Computed values

We ran HSE on Co5Ni (space group P4/mmm, #123) (remark: doubtful: the run may have ended in a false, metastable or unconverged electronic or spin state) and found that its elastic stiffness constant C44 is 121.3 GPa and its maximum local spin moment is 2.064 Bohr magnetons.
When TiCu3Ga4 (space group P4/mmm, #123) is calculated with SevenNet-l3i5 (machine-learned potential), the elastic stiffness constant C44 is 12.69 GPa, the Poisson's ratio (Hill) is 0.418, the polycrystalline longitudinal sound velocity is 4.284 km s⁻¹, the speed of sound (shear waves, polycrystal) is 1.609 km s⁻¹ and the θD from the mean sound velocity is 223.2 K.
We ran PET-OMAD-S (machine-learned potential) on chalcopyrite CuGaS2 (space group I-42d, #122) and found that its elastic stiffness constant C44 is 48.36 GPa, its highest Γ-point phonon frequency of the simulation cell is 350.6 1/cm, its Poisson's ratio (Hill) is 0.320, its polycrystalline longitudinal sound velocity is 5.351 km s⁻¹, its speed of sound (shear waves, polycrystal) is 2.752 km s⁻¹ and its θD from the mean sound velocity is 348.3 K. Measurements on it find a Debye temperature of 356 K (single crystal).
When BaSrIrGa (space group R3m, #160) is calculated with PET-MAD-S 1.6 (machine-learned potential), the elastic stiffness constant C44 is 1.64 GPa, the Poisson's ratio (Hill) is 0.364, the polycrystalline longitudinal sound velocity is 2.404 km s⁻¹, the speed of sound (shear waves, polycrystal) is 1.111 km s⁻¹ and the θD from the mean sound velocity is 114.4 K.
We ran GGA-PBEsol on Zn2RhCu (space group P4mm, #99) and found that its elastic stiffness constant C44 is 84.88 GPa, its Drude plasma energy ħω_p averaged over directions is 5.511 eV, its bare in-plane plasma frequency ωp,ab is 5.523 eV, its intraband plasma energy for polarisation parallel to the c axis is 5.488 eV, its ρ0λ averaged over transport directions is 10.68 10⁻¹⁶ Ω m² and its in-plane ρλ product is 10.38 10⁻¹⁶ Ω m².
We ran PET-OMat-S (machine-learned potential) on ScZr2MgN (space group P4/mmm) and found that its elastic stiffness constant C44 is 77.06 GPa, its Poisson's ratio (Hill) is 0.228, its polycrystalline longitudinal sound velocity is 6.629 km s⁻¹, its speed of sound (shear waves, polycrystal) is 3.934 km s⁻¹ and its θD from the mean sound velocity is 491.1 K.
We ran PET-OMAD-S (machine-learned potential) on Pd3Al2 (space group I4/mmm, #139) and found that its elastic stiffness constant C44 is 76.95 GPa and its Poisson's ratio (Hill) is 0.396.
When TiCuCoAl (space group F-43m, #216) is calculated with HSE (remark: doubtful: a missing or small moment may come from starting with too little spin, or none), the elastic stiffness constant C44 is 100.3 GPa.
We ran PET-MAD-S 1.6 (machine-learned potential) on SnGe7Si4 (space group P3m1, #156) and found that its elastic stiffness constant C44 is 34.71 GPa, its Poisson's ratio (Hill) is 0.248, its Vickers hardness (empirical model) is 6.252 GPa, its polycrystalline longitudinal sound velocity is 5.256 km s⁻¹, its speed of sound (shear waves, polycrystal) is 3.042 km s⁻¹ and its θD from the mean sound velocity is 354.1 K.
When Mg2ZrN2 (space group P-3m1, #164) is calculated with PET-OMAD-S (machine-learned potential), the elastic stiffness constant C44 is 8.71 GPa and the Poisson's ratio (Hill) is 0.325.
When LiLaScCd (space group F-43m, #216) is calculated with HSE03, the elastic stiffness constant C44 is 28.47 GPa, the Poisson's ratio (Hill) is 0.299, the polycrystalline longitudinal sound velocity is 3.865 km s⁻¹, the speed of sound (shear waves, polycrystal) is 2.069 km s⁻¹ and the θD from the mean sound velocity is 231.8 K.
When CsBaN3O6 (space group R3) is calculated with MACE-MPA-0 (machine-learned potential), the elastic stiffness constant C44 is 4.88 GPa, the Poisson's ratio (Hill) is 0.369, the polycrystalline longitudinal sound velocity is 3.065 km s⁻¹, the speed of sound (shear waves, polycrystal) is 1.397 km s⁻¹ and the θD from the mean sound velocity is 169.3 K.
We ran PET-MAD-S 1.6+D3(BJ) (machine-learned potential) on AsSCl (space group P3m1, #156) and found that its elastic stiffness constant C44 is 10.18 GPa and its Poisson's ratio (Hill) is 0.252.
When SrCuSeF (space group P4/nmm) is calculated with PET-OMAD-S (machine-learned potential), the elastic stiffness constant C44 is 32.38 GPa, the Poisson's ratio (Hill) is 0.296, the polycrystalline longitudinal sound velocity is 4.200 km s⁻¹, the speed of sound (shear waves, polycrystal) is 2.261 km s⁻¹ and the θD from the mean sound velocity is 289.2 K.
We ran PET-MAD-S 1.6 (machine-learned potential) on CdBe3STe3 (space group R3m, #160) and found that its elastic stiffness constant C44 is 27.25 GPa, its Poisson's ratio (Hill) is 0.272, its polycrystalline longitudinal sound velocity is 4.426 km s⁻¹, its speed of sound (shear waves, polycrystal) is 2.478 km s⁻¹ and its θD from the mean sound velocity is 287.8 K.
We ran PET-OMat-S+D3(BJ) (machine-learned potential) on ZrSn3SSe7 (space group P3m1, #156) and found that its elastic stiffness constant C44 is 9.78 GPa and its Poisson's ratio (Hill) is 0.268.
When MgCu3B (space group P6_3/mmc, #194) is calculated with PET-OMAD-S (machine-learned potential), the elastic stiffness constant C44 is 71.50 GPa, the Poisson's ratio (Hill) is 0.300, the polycrystalline longitudinal sound velocity is 5.652 km s⁻¹, the speed of sound (shear waves, polycrystal) is 3.020 km s⁻¹ and the θD from the mean sound velocity is 441.3 K.
When VInO3 (space group R-3) is calculated with GGA-PBEsol (remark: doubtful: the k-mesh, or the interpolation on it, may be too coarse), the elastic stiffness constant C44 is 68.03 GPa.
When Hg2Zn5STe6 (space group R3m, #160) is calculated with GGA-PBEsol, the elastic stiffness constant C44 is 17.79 GPa, the Poisson's ratio (Hill) is 0.323, the polycrystalline longitudinal sound velocity is 3.428 km s⁻¹, the speed of sound (shear waves, polycrystal) is 1.754 km s⁻¹ and the θD from the mean sound velocity is 191.7 K.
When Fr2PI5 (space group I4mm, #107) is calculated with PET-MAD-S 1.6 (machine-learned potential), the elastic stiffness constant C44 is 8.39 GPa, the highest Γ-point phonon frequency of the simulation cell is 316.2 1/cm, the Poisson's ratio (Hill) is 0.271, the polycrystalline longitudinal sound velocity is 2.018 km s⁻¹, the speed of sound (shear waves, polycrystal) is 1.131 km s⁻¹ and the θD from the mean sound velocity is 103.1 K.
When RuPtP (space group F-43m, #216) is calculated with SOGGA, the elastic stiffness constant C44 is 62.50 GPa, the Poisson's ratio (Hill) is 0.331, the polycrystalline longitudinal sound velocity is 5.668 km s⁻¹, the speed of sound (shear waves, polycrystal) is 2.848 km s⁻¹ and the θD from the mean sound velocity is 393.6 K.
We ran PET-OMat-S (machine-learned potential) on PtCuGa4 (space group P4/mmm, #123) and found that its elastic stiffness constant C44 is 27.79 GPa, its Poisson's ratio (Hill) is 0.370, its polycrystalline longitudinal sound velocity is 3.679 km s⁻¹, its speed of sound (shear waves, polycrystal) is 1.671 km s⁻¹ and its θD from the mean sound velocity is 216.3 K.
When ordered Ti3W0.5Mo0.5C2 (space group R3m, #160) is calculated with SevenNet-l3i5 (machine-learned potential), the elastic stiffness constant C44 is 68.20 GPa, the Poisson's ratio (Hill) is 0.323, the polycrystalline longitudinal sound velocity is 6.408 km s⁻¹, the speed of sound (shear waves, polycrystal) is 3.274 km s⁻¹ and the θD from the mean sound velocity is 465.6 K.
When Ti3Ir2CoAl3 (space group P-62m, #189) is calculated with SevenNet-l3i5 (machine-learned potential), the elastic stiffness constant C44 is 52.24 GPa, the Poisson's ratio (Hill) is 0.382, the polycrystalline longitudinal sound velocity is 5.652 km s⁻¹, the speed of sound (shear waves, polycrystal) is 2.471 km s⁻¹ and the θD from the mean sound velocity is 340.3 K.